{"compound": "(110) face of bare molybdenum", "system": "ordered monolayer of the thiol C18H38S (R-SH → RS* + ½ H2, R = octadecyl), Γ = 4.77 molecules nm⁻², 1/cell", "method": "optB88-vdW on rev-vdW-DF2 geometries", "remark": "not checked against measurements; noisy by about 0.05 eV", "work function of the uncoated surface [eV]": 4.85}
{"compound": "SiCl₄ on β-Si₃N₄(0001) with surface coverages of 6.0 OH/nm² and 6.0 NH/nm²", "system": "not dissociated, surface concentration 0.67E14 cm-2", "method": "rev-vdW-DF2//r²SCAN+rVV10", "remark": "not checked against measurements; the surface is metastable, as it has a lower form", "adsorption energy (negative if bound) [eV]": -0.34}
{"compound": "organosilicate glass (SiCOH) with 25% of its bridges as Si-CH₂-Si (Si₃₂C₁₆O₄₈H₃₂ model)", "system": "reaction Si-C + HCl → Si-Cl + H-C of one molecule with one Si-C bond, for one representative 1.85 Å Si–C bond, attacked Si coordinated by 2 O and 2 C, leaving C by 2 H and 2 Si, at 110°, 110° and 111° to the breaking bond", "method": "transition-state theory on r²SCAN+rVV10", "remark": "not checked against measurements; the glass is a bond-switching model; no tunnelling or back reaction", "log10 of the prefactor in s⁻¹ (including the zero-point term, 25 °C)": 11.3, "log10 of the rate constant in s⁻¹ (once the molecule is beside the bond, 400 °C)": -3.9, "log10 of the rate per bond in s⁻¹ (in equilibrium with the gas at 1 bar, 400 °C)": -6.7, "log10 of the prefactor in s⁻¹ (including the zero-point term, 400 °C)": 11.4, "log10 of the rate constant in s⁻¹ (once the molecule is beside the bond, 900 °C)": 2.6, "log10 of the rate per bond in s⁻¹ (in equilibrium with the gas at 1 bar, 900 °C)": -1.5}
{"compound": "H interstitial near the interface of noncrystalline SiO₂ on noncrystalline InGaZnO₄ (model 2)", "system": "a-SiO₂, 2.0 Å from interface 2, 1 O (q = +1) or 1 Ga + 1 In (q = -1) neighbors, EF at a-InGaZnO₄ VBM, chemical potential from the H₂ molecule", "method": "HSE06", "remark": "one site in one model; not checked against measurements", "formation energy (charge +1) [eV]": -3.26}
{"compound": "gaseous BCl(PH3)", "system": "name: chloro(phosphine)boron", "method": "ωB97M-V//ωB97X-D3(BJ)", "B 2p share of the extra electron's orbital in the rearranged anion [%]": 61, "Cl 3p share of the extra electron's orbital in the rearranged anion [%]": 8, "P 3p share of the extra electron's orbital in the rearranged anion [%]": 8, "B 2s share of the extra electron's orbital in the rearranged anion [%]": 7, "share of the extra electron's orbital in the rearranged anion that lies outside the free atoms' occupied shells [%]": 12, "root-mean-square radius of the extra electron's orbital in the rearranged anion [Å]": 2.0}
{"compound": "clean (001) surface of monoclinic WO₃", "system": "ordered monolayer of the alcohol C4H10O (R-OH → RO* + H*, R = butyl, H* on a surface anion), Γ = 1.84 molecules nm⁻², 1/cell", "method": "BEEF-vdW on rev-vdW-DF2 geometries", "remark": "not checked against measurements; protons moved, so the layer isn't quite the equation's product", "reaction energy per molecule (from the uncoated surface and the gas, negative if favourable) [eV]": -1.03}
{"compound": "gaseous CH3C(CH)CH3", "method": "ωB97M-V//ωB97X-D3(BJ)", "remark": "not checked against measurements", "adiabatic electron affinity [eV]": 0.76}
{"compound": "zinc-blende GaP", "space_group": "F-43m", "system": "vacancy of Ga, charge -2, spin 1/2, about C3v symmetry, nucleus: P with 3 Ga at 2.35 to 2.36 Å, with the most spin", "method": "DD-PBE0 on HSE06 geometries", "remark": "the isotropic part lacks core polarization", "isotropic ³¹P hyperfine coupling a [MHz]": 411, "axial ³¹P hyperfine coupling b (A∥ = a + 2b) [MHz]": 191}
{"compound": "amorphous In-Ga-Zn-O (In:Ga:Zn = 3:1:1)", "system": "In atom (bonded to 5 O at 2.07 to 2.26 Å), quenched, defect-free, sample ID 2", "method": "r²SCAN with semicore states", "remark": "such values missed their lab check, which had only other elements; a learned potential made the glass", "quadrupole coupling C_Q of ¹¹⁵In [MHz]": -154}
{"compound": "amorphous In-Ga-Zn-O (In:Ga:Zn = 1:2:1)", "system": "Ga atom (with a share of the trapped electrons; neighbours O at 1.89, 1.91 and 1.95 Å; nearest metal In at 2.64 Å; 1.43 Å from the defect) at an O vacancy (charge 0; the missing O was bonded to 1 In and 2 Ga; nearest metals Ga at 1.4 Å, In at 1.7 Å, Ga at 2.9 Å, Zn at 3.3 Å and Ga at 3.4 Å)", "method": "r2SCAN", "remark": "such values missed their lab check; a learned potential made the glass", "quadrupole coupling C_Q of ⁷¹Ga [MHz]": -16.2, "field-gradient asymmetry η": 0.34}
{"compound": "ZrO₂ (Pca2₁) doped with Ti at 3.12% of the cation sublattice", "system": "all stresses relaxed to zero, one SQS model Zr₃₁TiO₆₄, homogeneous (not domain-wall) switching with polar and spacer layers swapped", "method": "r²SCAN+rVV10", "remark": "the band's highest image may be no saddle; another path to the same state is lower", "volume per cation site (at the transition state) [Å³]": 36.62, "calculated band gap (at the transition state) [eV]": 3.98}
{"compound": "C", "space_group": "Fd3̄m, No. 227", "system": "coherent twin interface on the (111) plane, n = 10×10²⁰ cm⁻³", "method": "PBEsol on r²SCAN geometries", "remark": "not checked against measurements", "fault energy [mJ/m²]": 132}
{"compound": "Ru(0001)-p(2×2)-O (θ = 1/4, hcp sites)", "system": "Al atom (in C2H6Al; bonded to 2 C, and to O and 2 Ru of the surface) of reacted AlMe3 (split into C2H6Al (on O and Ru) and CH3 (on Ru)), surface coverage 0.99 nm⁻²", "method": "r²SCAN ΔSCF on r²SCAN+rVV10 geometries", "remark": "its lab check passed, but had no case like this; its calibration, in a metal, may not carry over; other products may be lower", "core-level Al 2p3/2 binding energy (from the Fermi level, calibrated to one measured line) [eV]": 72.85}
{"compound": "amorphous In-Ga-O with In:Ga = 3:1", "system": "O atom (neighbours Ga at 1.88 Å (which has 4 O), In at 2.06 Å (6 O), In at 2.10 Å (5 O)), quenched, defect-free, sample ID 4", "method": "r²SCAN ΔSCF", "remark": "not checked against measurements; a learned potential made the glass", "core-level O 1s binding-energy shift (relative to its element's mean in the defect-free film) [eV]": 0.43}
{"compound": "otherwise H-terminated Si(001)-2×1", "system": "band of the umbrella of SnH3 bonded to Ge (one mode per cell) at the reacting site after the step SnH4(g) → SnH3* + H* (at the two atoms of one dimer (bare Ge and bare Ge)), in-plane cell area of 2.4 nm²", "method": "r²SCAN+rVV10", "remark": "the product may have lower forms", "harmonic wavenumber [cm-1]": 650, "harmonic wavenumber with D in place of H [cm-1]": 464}
{"compound": "F at the Σ5 (310)[001] symmetric tilt grain boundary in fcc Rh", "system": "substituting for Rh 1.5 Å from the boundary plane, one solute atom per 0.91 nm²", "method": "r2SCAN", "remark": "this method missed its lab check; the solute relaxes over 1 Å off that site", "segregation energy from a substitutional site in bulk Rh (negative if bound) [eV]": -1.24}
{"compound": "dissociation of adsorbed C₂H₂ into 2 adsorbed CH on Cu(111)", "method": "r²SCAN+rVV10//rev-vdW-DF2", "remark": "not checked against measurements", "reaction energy (each species adsorbed separately) [eV]": 1.86}
{"compound": "α-cristobalite SiO₂(101) surface with 4.9 single silanol groups per nm²", "system": "band of the Si-H stretch of SiH3 bonded to O (the lower in wavenumber of 2 such; one mode per cell) at the reacting site before the step O-SiH3* + H2O → O-SiH2(OH)* + H2 (earlier: SiH3(NiPr2) binds at O-H and loses NiPr2 as HNiPr2), in-plane cell area of 1.6 nm²", "method": "r²SCAN+rVV10", "mean length of the stretching bonds [Å]": 1.486, "Cartesian force constant between the bond's two atoms (along the bond) [eV/Å²]": 16.2}
{"compound": "breakdown of CH₂C(CH)OH already adsorbed on iridium (111) into CH₂COH* and CH*", "method": "harmonic transition-state theory on optB88-vdW//rev-vdW-DF2", "remark": "the same calculation in rev-vdW-DF2 missed its lab check on barriers", "log10 of the forward rate constant in s⁻¹ (200 °C)": 7.1, "log10 of the forward rate constant in s⁻¹ (300 °C)": 8.1, "log10 of the forward rate constant in s⁻¹ (400 °C)": 8.8, "log10 of the backward rate constant in s⁻¹ (300 °C, per site at unit coverages)": 3.4}
{"compound": "V_OH defect (one H inside an O vacancy) in amorphous InGaZnO₄", "system": "charge state -1, H bonded to Ga (1.58 Å) and Zn (1.95 Å), closest O 2.72 Å away from H", "method": "r2SCAN", "remark": "a learned potential made the glass; this method's wavenumbers just missed their lab check", "highest harmonic wavenumber of H [cm-1]": 1783, "Bader charge of H [e]": -0.42}
{"compound": "gas-phase dissociative electron attachment e⁻ + CF3COMe → CH3C(O)CF2 + F⁻", "system": "parent molecule: 1,1,1-trifluoroacetone", "method": "CCSD(T)//ωB97X-D3(BJ)", "remark": "not checked against measurements", "thermochemical threshold energy at 0 K [eV]": 1.69}
{"compound": "O vacancy with extra NH, near the a-Al₂O₃/a-InGaZn₄O₇ interface", "system": "within non-crystalline Al₂O₃, 0.1 Å from interface no. 1", "method": "HSE06", "remark": "one site in one model; the passivant doesn't stay bonded at the defect", "net spin moment (charge state 0) [μB]": 0.00}
{"compound": "OH* on Al-terminated θ-CuAl₂(001)", "system": "in-plane cell area 1.46 nm²", "method": "r²SCAN+rVV10//rev-vdW-DF2", "remark": "not checked against measurements; the surface itself rearranges; may be far too high, as forms that rebuild the surface were set aside", "mean formation energy per adsorbate (13.7 per nm², against H2O(g) and H2(g)) [eV]": -1.69, "mean formation energy per adsorbate (15.1 per nm², against H2O(g) and H2(g)) [eV]": -1.63}
{"compound": "Nb substituting for one Ni atom at a depth of 0.3 Å in Ni/Si-terminated NiSi(111)", "system": "Nb relaxes to an off-site position, axes chosen so that b < a < c", "method": "RPBE on rescaled rev-vdW-DF2 geometries", "remark": "the same calculation in rev-vdW-DF2 missed its lab check on pure metals", "substitution energy (Nb taken from solid Nb, Ni returned to ferromagnetic solid Ni) [eV]": 0.77, "segregation energy (from the like site 4.0 Å deep, negative if this site is favored) [eV]": -0.73}
{"compound": "α-W", "system": "substitutional iron dopant (Fe_W)", "method": "PBEsol", "remark": "this method missed its lab check", "relaxation volume [Å³]": -3.6, "slope of the formation energy with tensile biaxial strain in the (110) plane [meV/%]": 84, "slope of the formation energy with tensile strain under uniaxial stress along [100] [meV/%]": 32}
{"compound": "NaTl-type LiGa", "system": "structure optimized with r2SCAN", "method": "HSE06", "mean Fermi velocity [×10⁵ m/s]": 6.77}
{"compound": "anti-aligned bilayer SnSe₂ under interlayer sliding (initial stacking AbC AcB, final stacking AbC BaC)", "system": "under a normal load of 2 GPa, stacking sequence read from the bottom, uppercase = anion", "method": "r²SCAN+rVV10", "remark": "this method missed its lab check", "width of a shear domain wall (Frenkel-Kontorova model) [nm]": 2.49}
{"compound": "ZrO₂", "space_group": "P4₂/nmc, No. 137", "system": "chromium interstitial (Crᵢ)", "method": "r²SCAN with HSE06 band edges", "remark": "a lower state may be missing; less sure for a partly filled d or f shell; an unsure finite-size correction; the host's gap may be too narrow", "transition level above valence band (+5/+4) [eV]": 1.41, "transition level below conduction band (+5/+4) [eV]": 4.29, "transition level above valence band (+4/+3) [eV]": 1.74, "transition level below conduction band (+4/+3) [eV]": 3.97}
{"compound": "gas-phase ion-pair formation e⁻ + TaF5(PMe3) → TaF4(PMe3)⁺ + F⁻ + e⁻", "method": "B2GP-PLYP-D3(BJ)//ωB97X-D3(BJ)", "remark": "not checked against measurements", "thermochemical threshold energy at 0 K [eV]": 8.89}
{"compound": "gas-phase reaction AsI₃⁻ → AsI₂⁻ + I", "method": "ωB97M-V//ωB97X-D3(BJ)", "remark": "not checked against measurements; a ground state's spin is unsure", "dissociation energy at 0 K [eV]": 1.88}
{"compound": "reaction Mo((CH3)3CN)2(N(CH3)2)2* → Mo((CH3)3CN)2(CH3NCH2)(N(CH3)2)* + H* on Si-terminated Mo3Si(110)", "method": "rev-vdW-DF2", "C-H distance in the transition state (breaking bond) [Å]": 1.57, "magnitude of the transition state's imaginary frequency (rigid slab) [cm-1]": 884, "net Bader charge on the adsorbate in the transition state [e]": -1.60, "zero-point correction to the forward barrier [eV]": -0.16}
{"compound": "zinc blende AlN with Mg on 4.17% of the cation sites and Hf on 4.17% of the cation sites", "system": "stress-free, one quasi-random Al44Mg2Hf2N48 cell", "method": "r2SCAN", "remark": "not checked against measurements", "energy relative to the wurtzite phase [meV per formula unit]": 66.0}